{"compound": "β-tridymite silicon dioxide", "space_group": "No. 194", "system": "+0.75% shear, axes [0001] and [1-100]", "method": "PBE", "conduction-band effective mass [m₀]": 0.59, "observed": "SiO2 (amorphous): electron mass = 0.5 m_e (film, tunnelling effective mass, thermally grown thin oxide, Fowler-Nordheim tunnelling)"}
{"compound": "YGaAlN3 (yttrium gallium aluminum nitride)", "space_group": "No. 156", "system": "keeping the InGaAlN3 lattice", "method": "r2SCAN", "mean high-frequency relative permittivity": 5.874}
{"compound": "Eu2Cr2MoSi4 (europium chromium molybdenum silicide)", "space_group": "No. 14", "method": "PBE+U", "magnetic moment [Bohr magnetons per atom]": 1.11}
{"compound": "ScInN2", "space_group": "R-3m", "system": "+1.6% biaxial strain in the (0001) plane", "method": "PBEsol", "lowest zone-centre optic mode frequency (negative when imaginary) [cm-1]": 127.3, "mean high-frequency relative permittivity": 9.320, "polarization-averaged long-wavelength refractive index": 3.053}
{"compound": "Co-Cu compound CoCu", "space_group": "No. 65", "method": "SevenNet-0 (machine-learned potential)", "V/N [Å³ per atom]": 11.5}
{"compound": "ScCu2GaO4", "space_group": "P-3m1", "method": "HSEsol", "calculated minimum vertical band gap [eV]": 3.596}
{"compound": "Ge3C5", "space_group": "No. 215", "method": "PBEsol", "static dielectric constant ε0": 10.9}
{"compound": "Pb2KPCl2", "space_group": "No. 187", "method": "r2SCAN", "lowest zone-centre optic mode frequency (negative when imaginary) [cm-1]": 41.09}
{"compound": "KLaTi2O6 (potassium lanthanum titanium oxide)", "space_group": "No. 225", "method": "PBE", "remark": "doubtful", "orientationally averaged effective hole mass (harmonic average) [m₀]": 1.394}
{"compound": "hafnium germanate", "space_group": "No. 119", "method": "SevenNet-l3i5 (machine-learned potential)", "incompressibility [GPa]": 167, "observed": "HfGeO4 (I41/a): bulk modulus = 242 GPa"}
{"compound": "manganese bismuth", "space_group": "No. 194", "system": "-1.2% biaxial strain parallel to (0001)", "method": "SevenNet-l3i5 (machine-learned potential)", "strain energy per atom [meV per atom]": 1.593, "average in-plane normal stress (+ tensile, − compressive) [GPa]": -0.917}
{"compound": "chromium(III) telluride", "space_group": "No. 148", "system": "+3.6% [0001] uniaxial strain, lateral dimensions fixed", "method": "LDA", "remark": "doubtful", "D(E) averaged from about 0.2 eV below to about 0.2 eV above EF [states/eV per atom]": 0.403, "spin polarisation in the vicinity of the Fermi level [%]": 20.84}
{"compound": "SnTiSSe3", "system": "two-dimensional (2D) nanosheet", "method": "PBE", "a-axis lattice constant [Å]": 3.619, "lattice constant b [Å]": 6.608, "mean nearest-neighbour (NN) spacing [Å]": 2.550, "separation of the outermost nuclei along the surface normal [Å]": 3.139}
{"compound": "NbTaCN", "space_group": "No. 174", "method": "PBE", "formation energy [eV atom⁻¹]": -0.71}
{"compound": "rock-salt vanadium mononitride", "space_group": "No. 225", "method": "SevenNet-0 (machine-learned potential)", "remark": "without LO-TO splitting", "top zone-centre optical mode [cm-1]": 272}
{"compound": "zirconium germanate", "space_group": "No. 65", "method": "HSE06@PBE", "calculated bandgap [eV]": 3.23}
{"compound": "Pb2CaI6 (lead calcium iodide)", "space_group": "No. 156", "system": "-0.75% biaxial strain parallel to (0001)", "method": "LDA", "orientationally averaged effective hole mass (harmonic average) [m₀]": 0.700, "strain energy per atom [meV per atom]": 0.441, "average in-plane normal stress (+ tensile, − compressive) [GPa]": -0.234}
{"compound": "Ba2ZrSnO6", "space_group": "P4/mmm", "system": "-1.5% biaxial strain in the (100) plane", "method": "PET-OMAD-S (machine-learned potential)", "strain energy per atom [meV per atom]": 6.932, "average in-plane normal stress (+ tensile, − compressive) [GPa]": -5.328}
{"compound": "SOD-magnesia", "method": "RPBE", "total energy with respect to the NaCl-type structure [meV per atom]": 158.0}
{"compound": "Ba2TiTaO6 (barium titanium tantalum oxide)", "space_group": "No. 123", "system": "+1.12% shear, axes [100] and [001]", "method": "r2SCAN", "calculated bandgap [eV]": 0.00}
{"compound": "Bi2CoAlO6 (bismuth cobalt aluminum oxide)", "space_group": "No. 146", "method": "PBEsol", "orientationally averaged effective hole mass (harmonic average) [m₀]": 1.858}
{"compound": "TiZrLaKO6", "space_group": "No. 10", "method": "PBE", "lowest zone-centre optic mode frequency (negative when imaginary) [cm-1]": -263.9}
{"compound": "Re-Ni compound ReNi4", "space_group": "No. 87", "method": "PBEsol", "VRH shear modulus G [GPa]": 126.5, "E_Hill [GPa]": 329.1, "elastic stiffness constant C11 [GPa]": 404.2, "elastic stiffness constant C12 [GPa]": 194.2, "elastic stiffness constant C13 [GPa]": 224.8, "elastic stiffness constant C33 [GPa]": 378.6}
{"compound": "RuTa2NbO8", "space_group": "Cmmm", "method": "MACE-MPA-0 (machine-learned potential)", "incompressibility [GPa]": 209}
{"compound": "W-Cu-Al compound W2CuAl5", "space_group": "No. 123", "system": "+0.8% biaxial strain parallel to (110)", "method": "EAM (force field)", "strain energy per atom [meV per atom]": 1.275, "average in-plane normal stress (+ tensile, − compressive) [GPa]": 1.559}
{"compound": "Mo3ReS8", "space_group": "Pmm2", "method": "LDA", "D(E) averaged from about 0.4 eV below to about 0.4 eV above EF [states/eV per atom]": 0.278}
{"compound": "TiGeO4", "space_group": "Pnc2", "method": "vdW-DF-cx", "remark": "doubtful", "orientationally averaged effective hole mass (harmonic average) [m₀]": 1.846}
{"compound": "MoCoSi (molybdenum cobalt silicide)", "space_group": "No. 189", "system": "uniaxial strain ε = -0.75% along [11-20]", "method": "PBE", "a-axis lattice constant [Å]": 6.023, "unit cell dimension c [Å]": 3.640, "theoretical density [g/cc]": 8.005, "mean nearest-neighbour (NN) spacing [Å]": 2.370, "d_min(Mo–first shell) [Å]": 2.497, "longest Mo bond length in the first coordination shell [Å]": 3.141}
{"compound": "19H-silicon carbide", "space_group": "No. 156", "system": "-1.5% biaxial strain parallel to (0001)", "method": "Tersoff (force field)", "strain energy per atom [meV per atom]": 8.903, "average in-plane normal stress (+ tensile, − compressive) [GPa]": -9.422}
{"compound": "rock-salt tin arsenide", "space_group": "No. 225", "method": "r2SCAN", "formation energy [eV atom⁻¹]": -0.06}
{"compound": "manganese metal", "space_group": "No. 69", "system": "under 10 GPa", "method": "PBE", "a-axis lattice constant [Å]": 2.731, "lattice constant b [Å]": 3.922, "unit cell dimension c [Å]": 4.000, "theoretical density [g/cc]": 8.519, "mean nearest-neighbour (NN) spacing [Å]": 2.389, "d_min(Mn–first shell) [Å]": 2.389, "observed": "Mn (complex cubic, I-43m) at ambient pressure: density = 7300 kg/m³ (293 K)"}
{"compound": "GaAl2Sb3 (gallium aluminum antimonide)", "space_group": "No. 119", "system": "uniaxial strain ε = -0.5% along [001]", "method": "MACE-MPA-0 (machine-learned potential)", "lowest zone-centre optic mode frequency (negative when imaginary) [cm-1]": 59.64}